Formula & Space group & System & Method & Result \\
\hline
HfSi5C6 & R3 & -3% biaxial strain in the (0001) plane & r2SCAN & calculated smallest direct gap 2.452 eV \\
TaTi2SiC4 & P3m1 & -0.8% uniaxial strain along [0001] & r2SCAN & volume 12.7 Å³/atom \\
Au2CdGeTe4 & I-42m & on the lattice of Au2CdSiTe4 & r2SCAN & density of states within about 0.2 eV of the Fermi level 0.061 states/eV per atom \\
CoIrPt4 & C2/m & - & WC & density of states within about 0.4 eV of the Fermi level 1.282 states/eV per atom; spin polarisation near the Fermi level -19.23 %; largest spin moment on one atom 1.975 μB \\
SnGe3 & Pmn2_1 & - & r2SCAN & lattice constant a 4.152 Å; lattice constant b 6.875 Å; lattice constant c 7.208 Å; density 5.433 g/cm³; mean distance to the nearest neighbour 2.499 Å; mean distance from Ge to its 4 nearest neighbours 2.532 Å \\
Mg2Ge3O8 & C2/m & - & PBEsol+D3(BJ) & mean electronic relative permittivity 3.443; long-wavelength refractive index (mean over directions) 1.855 \\
CsCuSe & Cmcm & +2.4% uniaxial strain along [100], other dimensions held & optPBE-vdW & lowest optical phonon at the zone centre (negative if imaginary) 21.16 cm⁻¹ \\
Cu2CrS4 & I-42m & - & rev-vdW-DF2+U & mean electron mass 1.76 m_e \\